Calculated properties

| Compound | Space group | System | Theory | Remark | Isotropic component of the aluminum-27 hyperfine interaction [MHz] | ²⁷Al anisotropic hyperfine constant b (A∥ = a + 2b) [MHz] |
|---|---|---|---|---|---|---|
| wurtzite aluminum nitride | P6_3mc, no. 186 | magnesium–sulfur defect pair (MgAl–SN), charge +1, spin 1/2, about Cs symmetry, nucleus: Al with 4 N at 1.87 to 1.90 Å, 1.9 Å from the atom with the most spin, mean of 2 alike | PBEsol on HSE06 geometries | the isotropic part lacks core polarization | -17.5 | 0.39 |
| alpha-aluminum oxide | R-3c, no. 167 | interstitial rhodium atom (Rh_i), charge +1, spin 1, about S6 symmetry, nucleus: Al with 6 O at 1.83 to 2.06 Å, 2.84 Å from the atom with the most spin, mean of 6 alike | PBEsol on HSE06 geometries | the isotropic part lacks core polarization | -1.56 | 0.64 |